First-principles data

Sc3IrO6 (space group R-3), neutral V_Ir center (site 1 of 2), 40-atom cell by DFT-PBEsol (remark: doubtful: two programs disagree under PBEsol) → net spin moment of the cell 3 μB
CuSiO3 (space group Pmma), Fe_Cu center, 1 in 8 by PBEsol+SOC (remark: not the ground state; doubtful) → net spin moment of the cell 6.983 μB, largest spin moment on one atom 3.716 μB, largest orbital moment on one atom, in size 0.117 μB
Ba2Cd2As3 (space group C2/m), neutral V_As center (7-fold site), 42-atom cell by DFT-PBEsol (remark: doubtful: the moment doesn't fit the electron count, so bands are partly filled on this k-mesh) → net spin moment of the cell 0.530 μB, largest spin moment on one atom 0.016 μB
AgBiF4 (space group I4_1md), Pb_Bi center, 1 in 4 by SCAN+rVV10 → net spin moment of the cell 1 μB, largest spin moment on one atom 0.335 μB
Mg3CdZn2Se6 (space group Cm), neutral V_Mg center (site 3 of 3), 36-atom cell by DFT (r2SCAN) → net spin moment of the cell 2 μB, largest spin moment on one atom 0.300 μB
Mg4CdZnO6 (space group C2/m), neutral Zn vacancy, 48-atom cell by r²SCAN+D4 → net spin moment of the cell 2 μB, largest spin moment on one atom 0.178 μB
chalcopyrite ZnSnP2 (space group I-42d), Ta substituting for Zn, 1 in 8 by HISS (remark: doubtful) → net spin moment of the cell 1 μB, largest spin moment on one atom 0.512 μB
Ca2VN3 (space group Cmc2_1), neutral native vanadium interstitial, 36-atom cell by r²SCAN+rVV10 → net spin moment of the cell 1 μB, largest spin moment on one atom 0.422 μB
GeSi5 (space group Cc), neutral V_Si center (site 2 of 5), 72-atom cell by hybrid DFT (HSE06) (remark: doubtful) → net spin moment of the cell 2 μB
Sc2GaAl2N5 (space group Imm2), neutral V_Ga center, 50-atom cell by SCAN+rVV10 → net spin moment of the cell 2.999 μB, largest spin moment on one atom 0.561 μB
CuBS2 (space group I-42d), Te_Cu center, 1 in 8 by r²SCAN+rVV10 (remark: doubtful) → net spin moment of the cell 1 μB, largest spin moment on one atom 0.283 μB
LiCuAl2Se4 (space group I-42m), neutral V_Cu center, 32-atom cell by vdW-DF2 (remark: doubtful) → net spin moment of the cell 0.135 μB, largest spin moment on one atom 0.066 μB
Pb6SSe2Te3 (space group P3m1), In_Pb center (site 1 of 6), 1 in 18 by DFT (LDA) (remark: doubtful: the moment doesn't fit the electron count, so bands are partly filled on this k-mesh) → net spin moment of the cell 0.557 μB, largest spin moment on one atom 0.115 μB
Zn2TiO4 (space group P4322), Mo substituting for Ti, 1 in 4 by DFT (r2SCAN) → net spin moment of the cell 2 μB
BaLaMnNbO6 (space group P1), neutral V_O center (site 1 of 6), 30-atom cell by PBEsol+U (remark: not the ground state) → net spin moment of the cell 15 μB, largest spin moment on one atom 4.589 μB
Ruddlesden-Popper Sr2TiO4 (space group I4/mmm), Ta substituting for Ti, 1 in 9 by DFT (r2SCAN) (remark: doubtful) → net spin moment of the cell 0.111 μB, largest spin moment on one atom 0.011 μB